With SevenNet-l3i5 (machine-learned potential), we obtain for rutile GeO2 [P42/mnm] (+1.6% uniaxial strain along [001]) an energy relative to the unstrained cell of 2.799 meV/atom and a uniaxial stress, positive in tension of 5.704 GPa. Calculations on alpha-GaN (-2.4% axial strain in the [11̄00] direction) with PET-OMat-S (machine-learned potential) yield an energy relative to the unstrained cell of 6.344 meV/atom and a uniaxial stress, positive in tension of -7.055 GPa. Calculations on HfSn3SSe7 [P3m1] (-2.4% biaxial strain in the (0001) plane) with r²SCAN+D3(BJ) yield an energy relative to the unstrained cell of 13.68 meV/atom and a mean in-plane stress, positive in tension of -3.724 GPa. Calculations on zinc-blende BP [#216] (ε_biax = -2.4% in the (111) plane) with GFN1-xTB (tight binding) yield an energy relative to the unstrained cell of 18.80 meV/atom and a mean in-plane stress, positive in tension of -10.97 GPa. With PET-MAD-S 1.6+D3(BJ) (machine-learned potential), we obtain for AsSeCl [#156] (ε_biax = +3% in the (0001) plane) an energy relative to the unstrained cell of 12.00 meV/atom and a mean in-plane stress, positive in tension of 2.588 GPa. With GGA-PBEsol, we obtain for ordered Ga₀.₅Al₀.₅N [#166] (+1.5% [0001]/[11̄00] shear strain) an energy relative to the unstrained cell of 0.918 meV/atom and a shear stress of 2.217 GPa. Calculations on SiC [#12] (-1.2% axial strain in the [100] direction) with r²SCAN yield an energy relative to the unstrained cell of 2.091 meV/atom and a uniaxial stress, positive in tension of -5.188 GPa. With MACE-MPA-0 (machine-learned potential), we obtain for In₄ZnCdO₈ [#160] (ε_biax = -0.8% in the (0001) plane) an energy relative to the unstrained cell of 1.319 meV/atom and a mean in-plane stress, positive in tension of -1.925 GPa.